Simulation summary

| compound | space group | theory | remark | result |
|---|---|---|---|---|
| Fe<sub>4</sub>S<sub>5</sub> | P4/n, #85 | r2SCAN+rVV10 | - | B/G ratio 1.59; P-wave velocity V<sub>P</sub> 3.64 km s⁻¹; speed of sound (transverse waves) 2.13 km s⁻¹; average acoustic velocity 2.36 km s⁻¹; T<sub>Debye</sub> 259 K; minimum lattice thermal conductivity κ<sub>min</sub> 0.59 W/m-K |
| AuScTe2 | Amm2 | r2SCAN+rVV10 | - | electronic DOS at the Fermi energy 0.18 per eV per atom |
| CoAgCa<sub>2</sub>N<sub>2</sub> | Pmmm, #47 | r2SCAN + spin-orbit coupling | - | MAE density 0.11 MJ/m³; magnetic anisotropy energy (MAE) 0.068 meV per magnetic atom |
| 3R-MoSeS | R3m, #160 | r2SCAN+rVV10 shifted to the HSE06 gap | - | n(0) 3.55; electronic part of the relative permittivity (ε<sub>el</sub>) 12.6; index of refraction at 589 nm 4.44; Δn(λ → ∞) 0.768; birefringence at 589 nm 1.571; energy at which direct absorption first reaches 1 per micrometre 2.01 eV |
| Sn<sub>2</sub>Cs<sub>2</sub>Te<sub>2</sub>Se | C2/m, #12 | r2SCAN+rVV10 | - | shortest Sn–Se bond length 2.69 Å; shortest Sn–Te bond length 2.93 Å; shortest Cs–Se bond length 3.63 Å |
| GaInTe<sub>3</sub> | Cc, #9 | HSE06 hybrid DFT | - | computed smallest direct gap 1.43 eV; computed energy gap including spin-orbit interaction 1.17 eV; computed minimum direct band gap with spin-orbit coupling 1.22 eV |
| Y<sub>4</sub>Te<sub>3</sub>Se<sub>4</sub> | C2/m, #12 | r2SCAN+rVV10 shifted to the HSE06 gap | - | index of refraction along b at a wavelength of 589 nm 2.98; index of refraction at 589 nm along a principal axis tilted 52° from a 3.03; refractive index at 589 nm at 37° to the c axis 3.41 |
| CrCo<sub>3</sub>Li<sub>3</sub>O<sub>8</sub> | C2/m, #12 | r2SCAN+U shifted to the HSE06 gap | - | computed onset energy in excess of the band gap E<sub>g</sub> 0.01 eV; energy at which direct absorption first reaches 10 per micrometre 1.95 eV; coefficient of direct absorption for 589 nm light 20 per μm; maximum theoretical PV efficiency for a 0.5-micrometer-thick absorber (direct absorption only) 25.9 % |
| Ba2La4Sb3N2 | I4/mmm | r2SCAN+rVV10 | metallic, and in good metals electrons carry most of the heat | B/G ratio 1.95; P-wave velocity V<sub>P</sub> 3.93 km s⁻¹; speed of sound (transverse waves) 2.17 km s⁻¹; average acoustic velocity 2.42 km s⁻¹; T<sub>Debye</sub> 229 K; minimum lattice thermal conductivity κ<sub>min</sub> 0.47 W/m-K |
| K<sub>2</sub>Be(SO<sub>4</sub>)<sub>2</sub>·2H<sub>2</sub>O | P2<sub>1</sub>/c, #14 | r2SCAN meta-GGA | - | bulk modulus B<sub>0</sub> 30 GPa |
| CeCdI6 | P-31m | r2SCAN + spin-orbit coupling | - | SOC-corrected r2SCAN band gap 0.67 eV |
| FeTi<sub>6</sub>Sb<sub>2</sub> | P-62m, #189 | r2SCAN meta-GGA | - | unscreened Drude ħω_p 2.70 eV; smallest principal Drude plasma energy ħω_p 1.57 eV; position of the lowest plasmon resonance 17.28 eV; solar-weighted absorptance of an optically thick sample 45 %; visible transmittance T<sub>vis</sub> at a film thickness of 10 nm 25 %; width of the energy range where the principal components of Re ε differ in sign 0.00 eV |